First-principles data

According to DD-RSH-CAM with spin-orbit coupling, In3PS3 [#31] has a theoretical Eg^dir − Eg (DD-RSH-CAM) of 0.00 eV.
At the DD-RSH-CAM with spin-orbit coupling level, K2GeTe3O12 [#166] shows a theoretical Eg^dir − Eg (DD-RSH-CAM) of 0.25 eV.
At the DD-RSH-CAM with spin-orbit coupling level, BiCaO2Cl [#11] shows a theoretical Eg^dir − Eg (DD-RSH-CAM) of 0.44 eV.
At the DD-RSH-CAM with spin-orbit coupling level, CaSn2P2 [P63/mmc] shows a theoretical Eg^dir − Eg (DD-RSH-CAM) of 0.83 eV.
According to DD-RSH-CAM with spin-orbit coupling, CdBaPF [#129] has a theoretical Eg^dir − Eg (DD-RSH-CAM) of 0.00 eV.
According to DD-RSH-CAM with spin-orbit coupling, InGeSe [R-3m] has a theoretical Eg^dir − Eg (DD-RSH-CAM) of 0.00 eV.
According to DD-RSH-CAM with spin-orbit coupling, Hf3ZrO8 [P-1] has a theoretical Eg^dir − Eg (DD-RSH-CAM) of 0.07 eV.
According to DD-RSH-CAM with spin-orbit coupling, WTeO6 [#14] has a theoretical Eg^dir − Eg (DD-RSH-CAM) of 0.02 eV.
At the DD-RSH-CAM with spin-orbit coupling level, CdBeSi2P4 [#82] shows a theoretical Eg^dir − Eg (DD-RSH-CAM) of 0.02 eV.
According to DD-RSH-CAM with spin-orbit coupling, InAsS3 [#36] has a theoretical Eg^dir − Eg (DD-RSH-CAM) of 0.61 eV.
At the DD-RSH-CAM with spin-orbit coupling level, magnesium zinc oxide (MgZn4O5) [#156] shows a theoretical Eg^dir − Eg (DD-RSH-CAM) of 0.00 eV.
At the DD-RSH-CAM level, kalsilite (AlKSiO4) [#173] shows a theoretical Eg^dir − Eg (DD-RSH-CAM) of 0.09 eV.
At the DD-RSH-CAM with spin-orbit coupling level, α-NaFeO2-type BiKS2 shows a theoretical Eg^dir − Eg (DD-RSH-CAM) of 0.34 eV.
At the DD-RSH-CAM with spin-orbit coupling level, wurtzite-derived MoZn3N4 shows a theoretical Eg^dir − Eg (DD-RSH-CAM) of 0.24 eV.
According to DD-RSH-CAM with spin-orbit coupling, mercury gallium selenide (HgGa2Se3) [#11] has a theoretical Eg^dir − Eg (DD-RSH-CAM) of 0.12 eV.
According to DD-RSH-CAM with spin-orbit coupling, Cd4OS3 [#31] has a theoretical Eg^dir − Eg (DD-RSH-CAM) of 0.00 eV.
According to DD-RSH-CAM with spin-orbit coupling, Cs2Ag2ZrTe4 [C222] has a theoretical Eg^dir − Eg (DD-RSH-CAM) of 0.37 eV.
According to DD-RSH-CAM with spin-orbit coupling, AlCdSbSe [#29] has a theoretical Eg^dir − Eg (DD-RSH-CAM) of 0.00 eV.
At the DD-RSH-CAM with spin-orbit coupling level, barium scandium gallium oxide (Ba6Sc2Ga4O15) [#9] shows a theoretical Eg^dir − Eg (DD-RSH-CAM) of 0.00 eV.
At the DD-RSH-CAM with spin-orbit coupling level, CdMg2SeS2 [#36] shows a theoretical Eg^dir − Eg (DD-RSH-CAM) of 0.00 eV.
According to DD-RSH-CAM with spin-orbit coupling, Zn2GeO4 [#62] has a theoretical Eg^dir − Eg (DD-RSH-CAM) of 0.00 eV.
According to DD-RSH-CAM with spin-orbit coupling, Li2TeS3 [#14] has a theoretical Eg^dir − Eg (DD-RSH-CAM) of 0.04 eV.
According to DD-RSH-CAM with spin-orbit coupling, lithium barium telluride (Li2BaTe2) [#139] has a theoretical Eg^dir − Eg (DD-RSH-CAM) of 0.00 eV.
At the DD-RSH-CAM with spin-orbit coupling level, Sn2O3 [R-3] shows a theoretical Eg^dir − Eg (DD-RSH-CAM) of 0.34 eV.
At the DD-RSH-CAM with spin-orbit coupling level, magnesium cadmium sulfide (Mg3CdS4) [#215] shows a theoretical Eg^dir − Eg (DD-RSH-CAM) of 0.00 eV.
According to DD-RSH-CAM with spin-orbit coupling, magnesium beryllium tin phosphide (MgBeSn2P4) [#82] has a theoretical Eg^dir − Eg (DD-RSH-CAM) of 0.03 eV.
According to DD-RSH-CAM with spin-orbit coupling, Zn3TeS2 [#9] has a theoretical Eg^dir − Eg (DD-RSH-CAM) of 0.00 eV.
According to DD-RSH-CAM with spin-orbit coupling, rubidium tantalum oxide (Rb3TaO4) [#121] has a theoretical Eg^dir − Eg (DD-RSH-CAM) of 0.09 eV.
At the DD-RSH-CAM with spin-orbit coupling level, barium yttrium oxide (BaY2O4) [#62] shows a theoretical Eg^dir − Eg (DD-RSH-CAM) of 0.00 eV.
At the DD-RSH-CAM with spin-orbit coupling level, zinc blende CdTe shows a theoretical Eg^dir − Eg (DD-RSH-CAM) of 0.00 eV.
According to DD-RSH-CAM, Li2BeSiO4 [C2221] has a theoretical Eg^dir − Eg (DD-RSH-CAM) of 0.00 eV.
At the DD-RSH-CAM with spin-orbit coupling level, BiGaO3 [Pcca] shows a theoretical Eg^dir − Eg (DD-RSH-CAM) of 0.02 eV.